PBE run on pyrite PdSe2, -1.6% axial strain in the [110] direction finished: density of electronic states g(E) within roughly 0.4 eV on either side of the Fermi level = 0.579 states/eV per atom
vdW-DF2 run on NbSn2 (Fddd), -2.4% uniaxial strain along [001] finished: density of electronic states g(E) within roughly 0.4 eV on either side of the Fermi level = 0.518 states/eV per atom
PBE run on Mo1 Te2, freestanding sheet finished: density of electronic states g(E) within roughly 0.4 eV on either side of the Fermi level = 0.300 states/eV per atom
optB86b-vdW run on Ga1 Mn3 N1 (P4/mmm, #123), using the Mn3NiN cell parameters (remark: doubtful: the cells may be in different spin or electronic states, so their differences needn't come from the stated change) finished: density of electronic states g(E) within roughly 0.4 eV on either side of the Fermi level = 0.957 states/eV per atom, largest single-site spin moment (m_max) = 1.661 μ_B [lab value: unstrained Ga1 Mn3 N1 (cubic, Pm-3m): ordered moment 2.34 μB (for Mn, 4.2 K)]
r²SCAN+rVV10 run on Co2 Ge1 (Pnma, #62) finished: density of electronic states g(E) within roughly 0.4 eV on either side of the Fermi level = 0.737 states/eV per atom, near-E_F spin polarization = -44.44 %, largest single-site spin moment (m_max) = 1.203 μ_B
PBE run on Pt2In3Al (Cmmm), -1.5% biaxial strain in the (001) plane finished: density of electronic states g(E) within roughly 0.4 eV on either side of the Fermi level = 0.379 states/eV per atom
PBEsol run on Y3Ni13B2 (P6/mmm), at 4.5 GPa finished: density of electronic states g(E) within roughly 0.4 eV on either side of the Fermi level = 0.752 states/eV per atom, near-E_F spin polarization = -10.51 %, largest single-site spin moment (m_max) = 0.180 μ_B
rVV10 run on WTi3Se5Te3 (P3m1), at 0.5 GPa finished: density of electronic states g(E) within roughly 0.4 eV on either side of the Fermi level = 0.565 states/eV per atom